We ran r²SCAN on lead solute at the Σ5 (310)[001] coincidence-site-lattice symmetric tilt boundary in bcc molybdenum (substituting on the most compressed Mo site, one solute atom per 0.78 nm²) (remark: this method missed its lab check) and found that its segregation energy from a substitutional site in bulk Mo (negative if bound) is 0.00 eV.